DFT results

We ran r2SCAN on an In atom (bonded to 5 O; to 6 O without the defect; 2.16 Å from the defect) at an O vacancy (charge 0; the missing O was bonded to 1 In, 2 Ga and 1 Zn; nearest metals Ga at 1.6 Å, Ga at 1.6 Å, In at 2.2 Å, Zn at 2.4 Å and In at 3.7 Å) in amorphous In-Ga-Zn oxide (In:Ga:Zn = 2:1:1) (remark: not checked against measurements; a learned potential made the glass; with the core hole its sign may differ) and found that its In 1s BE shift (initial state only) vs. mean In BE of the defect-free film is 0.70 eV and its initial-state indium 1s core-electron binding energy minus that of the same atom without the defect is 0.45 eV.
We ran r2SCAN on an In atom (bonded to 5 O; 3.35 Å from the defect) at an O vacancy holding two H (charge +2; as one H on metal and a hydroxyl; the missing O was bonded to 2 Ga and 1 Zn; nearest metals Ga at 1.8 Å, Zn at 1.9 Å, Ga at 2.8 Å, Ga at 3.2 Å and In at 3.5 Å) in amorphous In-Ga-Zn oxide (In:Ga:Zn = 10:1:1) (remark: not checked against measurements; a learned potential made the glass; without the cell's charged background, about 0.2 eV higher per unit of positive charge; with the core hole its sign may differ) and found that its In 1s BE shift (initial state only) vs. mean In BE of the defect-free film is 0.21 eV and its initial-state indium 1s core-electron binding energy minus that of the same atom without the defect is 0.01 eV.
We ran r2SCAN on an In atom (bonded to 5 O and 1 H; to 5 O without the defect; 1.93 Å from the defect) at an O vacancy with one H 3.7 Å away (charge +1; as H on metal; the missing O was bonded to 3 In and 1 Zn; the metals nearest to the vacant site are Zn at 1.6 Å, In at 2.1 Å, In at 2.6 Å, Zn at 3.0 Å and In at 3.0 Å) in amorphous InGaZnO_x (In/Ga/Zn molar ratio 5/1/3) (remark: not checked against measurements; a learned potential made the glass; without the cell's charged background, about 0.2 eV higher per unit of positive charge; with the core hole its sign may differ) and found that its In 1s BE shift (initial state only) vs. mean In BE of the defect-free film is 0.19 eV and its initial-state indium 1s core-electron binding energy minus that of the same atom without the defect is 0.15 eV.
We ran r2SCAN on an In atom (bonded to 5 O; 4.00 Å from the defect) at an O vacancy holding one H (charge +1; as H on metal; the missing O was bonded to 1 In, 1 Ga and 1 Zn; nearest metals Ga at 1.7 Å, In at 2.3 Å, Zn at 2.4 Å, In at 3.3 Å and Zn at 3.3 Å) in amorphous InGaZnO_x (In/Ga/Zn molar ratio 2/1/2) (remark: not checked against measurements; a learned potential made the glass; without the cell's charged background, about 0.2 eV higher per unit of positive charge; with the core hole its sign may differ) and found that its In 1s BE shift (initial state only) vs. mean In BE of the defect-free film is 0.64 eV and its initial-state indium 1s core-electron binding energy minus that of the same atom without the defect is 0.21 eV.
We ran r2SCAN on an In atom (bonded to 5 O; to 6 O without the defect; 2.46 Å from the defect) at an O vacancy with one H 3.6 Å away (charge -1; as H on metal; the missing O was bonded to 2 In, 1 Ga and 1 Zn; the metals nearest to the vacant site are Zn at 1.8 Å, In at 1.8 Å, Zn at 2.5 Å, In at 2.7 Å and In at 3.5 Å) in amorphous In-Ga-Zn oxide (In:Ga:Zn = 4:1:1) (remark: not checked against measurements; a learned potential made the glass; it may ionize in a larger cell; metals trap two of the electrons, and in HSE06 such forms are almost never as stable as charge +1; without the cell's charged background, about 0.2 eV higher per unit of positive charge; with the core hole its sign may differ) and found that its In 1s BE shift (initial state only) vs. mean In BE of the defect-free film is -0.18 eV and its initial-state indium 1s core-electron binding energy minus that of the same atom without the defect is -0.01 eV.
We ran r2SCAN on an In atom (bonded to 5 O; 3.10 Å from the defect) at interstitial H (charge -1; as H on metal; nearest metals Ga at 1.7 Å, Ga at 1.8 Å, Ga at 2.6 Å, Zn at 2.7 Å and In at 3.1 Å) in amorphous InGaZnO_x (In/Ga/Zn molar ratio 1/4/1) (remark: not checked against measurements; a learned potential made the glass; usually not the lowest form at this charge; without the cell's charged background, about 0.2 eV higher per unit of positive charge; with the core hole its sign may differ) and found that its In 1s BE shift (initial state only) vs. mean In BE of the defect-free film is 0.27 eV and its initial-state indium 1s core-electron binding energy minus that of the same atom without the defect is -0.04 eV.
When an In atom (neighbours O at 2.07, 2.08, 2.23, 2.23, 2.29 and 2.32 Å; nearest metal Ga at 3.00 Å; 2.61 Å from the defect) at interstitial H (charge +1; as a hydroxyl; nearest metals Ga at 2.5 Å, In at 2.6 Å, In at 2.6 Å, In at 2.8 Å and Zn at 3.2 Å) in amorphous InGaZnO_x (In/Ga/Zn molar ratio 2/3/1) is calculated with r2SCAN (remark: not checked against measurements; a learned potential made the glass; includes a lasting rearrangement of the glass; without the cell's charged background, about 0.2 eV higher per unit of positive charge; with the core hole its sign may differ), the In 1s BE shift (initial state only) vs. mean In BE of the defect-free film is 0.07 eV and the initial-state indium 1s core-electron binding energy minus that of the same atom without the defect is 0.29 eV.
When an In atom (bonded to 6 O; 3.19 Å from the defect) at an O vacancy holding two H (charge +2; as one H on metal and a hydroxyl; the missing O was bonded to 1 In and 2 Ga; nearest metals Ga at 1.9 Å, In at 2.2 Å, Ga at 2.5 Å, Ga at 2.8 Å and Ga at 3.6 Å) in In-Ga-O in the amorphous phase (In:Ga at. ratio 1:2) is calculated with r2SCAN (remark: not checked against measurements; a learned potential made the glass; without the cell's charged background, about 0.2 eV higher per unit of positive charge; with the core hole its sign may differ), the In 1s BE shift (initial state only) vs. mean In BE of the defect-free film is -0.01 eV and the initial-state indium 1s core-electron binding energy minus that of the same atom without the defect is 0.01 eV.
We ran r2SCAN on an In atom (bonded to 5 O; 3.57 Å from the defect) at an O vacancy holding one H (charge +1; as H on metal; the missing O was bonded to 2 In and 2 Zn; nearest metals Zn at 2.0 Å, In at 2.1 Å, Zn at 2.1 Å, In at 2.5 Å and Zn at 2.9 Å) in amorphous In-Zn oxide (In:Zn = 1:2) (remark: not checked against measurements; a learned potential made the glass; without the cell's charged background, about 0.2 eV higher per unit of positive charge; with the core hole its sign may differ) and found that its In 1s BE shift (initial state only) vs. mean In BE of the defect-free film is -0.22 eV and its initial-state indium 1s core-electron binding energy minus that of the same atom without the defect is 0.01 eV.
When an In atom (bonded to 5 O; 2.76 Å from the defect) at interstitial H (charge -1; as a hydroxyl; nearest metals In at 2.5 Å, In at 2.5 Å, In at 2.6 Å, In at 2.8 Å and Ga at 3.0 Å) in In-Ga-O in the amorphous phase (In:Ga at. ratio 1:1) is calculated with r2SCAN (remark: not checked against measurements; a learned potential made the glass; metals trap two of the electrons, and in HSE06 such forms are almost never as stable as charge +1; includes a lasting rearrangement of the glass; without the cell's charged background, about 0.2 eV higher per unit of positive charge; with the core hole its sign may differ), the In 1s BE shift (initial state only) vs. mean In BE of the defect-free film is 0.16 eV and the initial-state indium 1s core-electron binding energy minus that of the same atom without the defect is -0.20 eV.
When an In atom (bonded to 6 O; 2.56 Å from the defect) at interstitial H (charge -1; as a hydroxyl; nearest metals Ga at 2.5 Å, In at 2.6 Å, Zn at 2.6 Å, Zn at 3.0 Å and In at 3.1 Å) in amorphous In-Ga-Zn oxide (In:Ga:Zn = 3:2:1) is calculated with r2SCAN (remark: not checked against measurements; a learned potential made the glass; it may ionize in a larger cell; metals trap two of the electrons, and in HSE06 such forms are almost never as stable as charge +1; includes a lasting rearrangement of the glass; without the cell's charged background, about 0.2 eV higher per unit of positive charge; with the core hole its sign may differ), the In 1s BE shift (initial state only) vs. mean In BE of the defect-free film is 0.28 eV and the initial-state indium 1s core-electron binding energy minus that of the same atom without the defect is 0.11 eV.
When an In atom (bonded to 6 O; 2.97 Å from the defect) at interstitial H (charge -1; as H on metal; nearest metals In at 1.8 Å, In at 1.9 Å, In at 3.0 Å, In at 3.1 Å and In at 3.1 Å) in In-Ga-O in the amorphous phase (In:Ga at. ratio 3:1) is calculated with r2SCAN (remark: not checked against measurements; a learned potential made the glass; usually not the lowest form at this charge; without the cell's charged background, about 0.2 eV higher per unit of positive charge; with the core hole its sign may differ), the In 1s BE shift (initial state only) vs. mean In BE of the defect-free film is -0.25 eV and the initial-state indium 1s core-electron binding energy minus that of the same atom without the defect is -0.18 eV.
When an In atom (bonded to 5 O; 3.34 Å from the defect) at an O vacancy holding one H (charge +1; as H on metal; the missing O was bonded to 3 In; nearest metals In at 1.7 Å, In at 2.0 Å, In at 3.3 Å, Zn at 3.5 Å and In at 3.6 Å) in amorphous In-Zn oxide (In:Zn = 2:1) is calculated with r2SCAN (remark: not checked against measurements; a learned potential made the glass; includes a lasting rearrangement of the glass; without the cell's charged background, about 0.2 eV higher per unit of positive charge; with the core hole its sign may differ), the In 1s BE shift (initial state only) vs. mean In BE of the defect-free film is -0.06 eV and the initial-state indium 1s core-electron binding energy minus that of the same atom without the defect is 0.08 eV.
When an In atom (bonded to 5 O; 3.69 Å from the defect) at interstitial H (charge +1; as a hydroxyl; nearest metals In at 2.7 Å, Zn at 2.9 Å, In at 3.0 Å, Zn at 3.0 Å and In at 3.0 Å) in amorphous In-Ga-Zn oxide (In:Ga:Zn = 2:2:1) is calculated with r2SCAN (remark: not checked against measurements; a learned potential made the glass; includes a lasting rearrangement of the glass; without the cell's charged background, about 0.2 eV higher per unit of positive charge; with the core hole its sign may differ), the In 1s BE shift (initial state only) vs. mean In BE of the defect-free film is -0.07 eV and the initial-state indium 1s core-electron binding energy minus that of the same atom without the defect is -0.16 eV.
When an In atom (bonded to 6 O; 3.17 Å from the defect) at interstitial H (charge +1; as a hydroxyl; nearest metals Zn at 2.4 Å, Zn at 2.4 Å, In at 2.7 Å, In at 2.9 Å and Ga at 3.0 Å) in amorphous In-Ga-Zn oxide (In:Ga:Zn = 3:1:1) is calculated with r2SCAN (remark: not checked against measurements; a learned potential made the glass; without the cell's charged background, about 0.2 eV higher per unit of positive charge; with the core hole its sign may differ), the In 1s BE shift (initial state only) vs. mean In BE of the defect-free film is 0.08 eV and the initial-state indium 1s core-electron binding energy minus that of the same atom without the defect is 0.08 eV.
When an In atom (bonded to 5 O; 2.79 Å from the defect) at interstitial H (charge -1; as a hydroxyl; nearest metals Ga at 2.3 Å, Zn at 2.6 Å, Ga at 2.6 Å, In at 2.8 Å and In at 2.8 Å) in amorphous InGaZnO_x (In/Ga/Zn molar ratio 2/1/3) is calculated with r2SCAN (remark: not checked against measurements; a learned potential made the glass; metals trap two of the electrons, and in HSE06 such forms are almost never as stable as charge +1; includes a lasting rearrangement of the glass; without the cell's charged background, about 0.2 eV higher per unit of positive charge; with the core hole its sign may differ), the In 1s BE shift (initial state only) vs. mean In BE of the defect-free film is -0.15 eV and the initial-state indium 1s core-electron binding energy minus that of the same atom without the defect is -0.05 eV.